Calculated properties

monoclinic MoZrSe2Te2 (Cm, #8), freestanding sheet, 2 layers | PBE+D3(BJ) | energy of cleavage: 0.5 J m⁻²
rhombohedral InSbSeTe2 (R3m, #160), freestanding sheet, 1 layer | PET-OMAD-S+D3(BJ) (machine-learned potential) | energy of cleavage: 0.7 J m⁻²
orthorhombic tin selenide (Pnma, #62), freestanding sheet, 1 layer | rev-vdW-DF2 (remark: doubtful) | energy of cleavage: 0.5 J m⁻²
monoclinic ordered Sn0.5Ge0.5SSe (Pm, #6), freestanding sheet, 1 layer | PBE+D3(BJ) | energy of cleavage: 0.4 J m⁻²
GeC (P63/mmc), sheet, 1 layer | rev-vdW-DF2 | energy of cleavage: 0.3 J m⁻²
rhombohedral ZnSnS2 (R3m, #160), freestanding sheet, 1 layer | rev-vdW-DF2 | energy of cleavage: 0.3 J m⁻²
monoclinic SnHfS2Se2 (Pm, #6), freestanding sheet, 2 layers | PET-OMat-S+D3(BJ) (machine-learned potential) | energy of cleavage: 0.4 J m⁻²
rhombohedral antimony trisulfide (Sb2S3) (R-3m, #166), freestanding sheet, 1 layer | r²SCAN+D4 | energy of cleavage: 0.2 J m⁻²
1T-TiSe2 (P-3m1), sheet, 3 layers | r²SCAN+D3(BJ)-ATM | energy of cleavage: 0.3 J m⁻²
monoclinic CrMoO5S (Pm, #6), freestanding sheet, 1 layer | r²SCAN+rVV10 (remark: doubtful) | energy of cleavage: 0.2 J m⁻²
NbWS2Se2 (Cm), sheet, 1 layer | PBE+D3(BJ) | energy of cleavage: 0.6 J m⁻²
orthorhombic ordered W0.5Mo0.5O3 (Pmc21, #26), freestanding sheet, 3 layers | rVV10 | energy of cleavage: 0.5 J m⁻²